First-principles data

indium zinc oxide (amorphous, 1 In per 1 Zn), Zn atom (bonded to 5 O; to 4 O without the defect; 2.78 Å from the defect) at interstitial H (charge +1; as a hydroxyl; nearest metals In at 2.5 Å, In at 2.7 Å, In at 2.7 Å, Zn at 2.8 Å and Zn at 2.9 Å) by DFT-r2SCAN (remark: not checked against measurements; a learned potential made the glass; includes a lasting rearrangement of the glass; without the cell's charged background, about 0.2 eV higher per unit of positive charge; with the core hole its sign may differ) -> Zn 1s binding energy shift without final-state effects, relative to the Zn average in the defect-free film -0.26 eV, initial-state contribution to the Zn 1s binding energy shift, referenced to the same atom with no defect present -0.08 eV
gas-phase negative ion formation via e⁻ + SbH2Br → SbHBr⁻ + H by CCSD(T)//ωB97X-D3(BJ) (remark: not checked against measurements) -> minimum energy thermochemically required for the reaction at 0 K 0.96 eV